Simulation summary

SiH3Cl on Ni/Si-terminated NiSi(111) at an initial Ni adatom coverage of 7.8 × 10¹⁴ cm⁻², surface cell area 1.16 nm²; RPBE//rev-vdW-DF2 (remark: the same calculation in rev-vdW-DF2 missed its lab check on clean surfaces; an adsorbed state may be short-lived; it may split as it lands; it binds differently on the clean surface); change in adsorption energy relative to the clean surface (positive = weaker binding) -0.72 eV
gaseous Ti(O)H, name: hydridooxotitanium; PBE0-D3(BJ)//ωB97X-D3(BJ); EA_adiab 1.19 eV
the reaction SiF3I* → SiF3* + I* on Si-terminated Mo5Si3(110); optB88-vdW//rev-vdW-DF2 (remark: not checked against measurements); reaction energy with each species adsorbed separately -1.87 eV
bare Ge(100), with buckled dimers (p(2×2)), C atom (bonded to O and 2 Co) of intact adsorbed dicobalt hexacarbonyl tert-butylacetylene, coverage 0.78 per nm²; HSE06 ΔSCF on r2SCAN+rVV10 geometries (remark: its lab check passed, but had no case like this; partly dissociated, with a bond stretched by over 18%; less sure, as electrons probably drifted into a level that the hole pulls down); C 1s binding energy (referenced to the vacuum level of the adsorbate-free surface, calibrated to one measured line) 291.75 eV
amorphous In-Zn oxide (In:Zn = 1:5), Zn atom (bonded to 4 O at 1.96 to 2.04 Å) (the higher in coupling of 2 such), defect-free, quenched sample 6; HSE06 on r2SCAN geometries (remark: such values missed their lab check; a learned potential made the glass); QCC C_Q for Zn-67 30.9 MHz
a-SiO2 (4.1 F/nm²), etch step (*O)SiF3 + CF2(g) → SiF3-CF2-*O (CF2 inserting into the Si-O back bond; once the site has reacted with 2 HF), initial bond lengths at the reacting Si: Si–F 1.56, 1.57 and 1.57, Si–O 1.60 Å, cleaved bond 1.60 Å, 1.45 nm² supercell; transition-state theory on HSE06-D3(BJ)//r2SCAN+rVV10 with a CCSD(T) cluster correction (remark: r2SCAN+rVV10 missed its lab check on barriers; one patch of a glass that a learned potential made; one site of one small amorphous model; the surface is metastable, as it has a lower form); common logarithm of the rate in s⁻¹ per empty site for crossing the barrier from the gas at 1 Torr and 25 °C -19.4; common logarithm of the rate in s⁻¹ per empty site for crossing the barrier from the gas at 1 Torr and 250 °C -11.2; common logarithm of the rate in s⁻¹ per empty site for crossing the barrier from the gas at 1 Torr and 600 °C -6.7; log10 of the rate constant in s⁻¹ for reaction from the adsorbed state at 25 °C -12.7; log10 of the rate constant in s⁻¹ for reaction from the adsorbed state at 250 °C -3.4
tetragonal (P42/nmc) ZrO2 co-doped with 3.12 at.% Mg and 6.25 at.% Ta (cation basis), cell and ions relaxed to zero stress, single Zr29Ta2MgO64 SQS cell; LDA (remark: the same calculation in r2SCAN+rVV10 missed its lab check); energy relative to the polar o-phase (Pca2_1) 13.3 meV per formula unit
bond scission in SiHI3* yielding SiI3* + H* on hexagonal MoSi2(10-11) terminated by Si atoms; rev-vdW-DF2 (remark: not checked against measurements; the surface itself rearranges; an adsorbate has partly split); reaction energy with each species adsorbed separately -1.34 eV
adsorbate-free Si(001)-(2 × 1), reaction GeH3C4H9(g) → GeH2C4H9* + H* (dissociative adsorption) at neighbouring atoms of two dimers in one row (bare Si and bare Si), 2.36 nm² supercell; transition-state theory on rev-vdW-DF2//r2SCAN+rVV10 (remark: r2SCAN+rVV10 missed its lab check on barriers; a state with two lone dangling bonds may have a lower, spin-polarized form); log10 of the rate constant (s⁻¹) for reaction from the adsorbed state at 400 °C 10.2; log10 of the rate constant (s⁻¹) for reaction from the adsorbed state at 600 °C 10.7; log10 of the rate constant (s⁻¹) for reaction from the adsorbed state at 800 °C 11.0; log10 of the rate constant (s⁻¹) for reaction from the adsorbed state at 1000 °C 11.3
Si0.5Ge0.5(100)-(2×1), with one F on each dimer atom, etch step (*GeF)(*Si)2SiF + F2(g) → (*Si)2SiF2 + *GeF2 (F2 breaking the Si-Ge dimer bond), at the Si that starts bonded to F at 1.59, Si at 2.35, Si at 2.35 and Ge at 2.47 Å, whose 2.47 Å bond breaks, 1.22 nm² cell; r2SCAN+rVV10 (remark: one random arrangement of the alloy); d(Si–F) of the new bond in the product 1.59 angstrom; d(Ge–F) of the new bond in the product 1.72 angstrom
HfF4 (bulk) [C2/c], etch reaction HfF4(s) + en(g) → HfF4(en)(g) (en = ethylenediamine); r2SCAN+rVV10; overall ΔE per removed atom 0.70 eV
clean GaSb(110) surface, recoil ejection of Sb from the surface, 7.927 eV primary knock-on atom Sb in the topmost position, 3 Sb–Ga bonds to the slab, directed along the normal toward vacuum, 1.58 nm² cell, 0 K, one simulation; r2SCAN molecular dynamics; increase in potential energy at t = 15.53 fs 0.68 eV; increase in potential energy at t = 32.18 fs 2.00 eV; increase in potential energy at t = 47.83 fs 3.08 eV; increase in potential energy at t = 69.57 fs 3.95 eV; increase in potential energy at t = 95.33 fs 4.69 eV; increase in potential energy at t = 125.38 fs 5.15 eV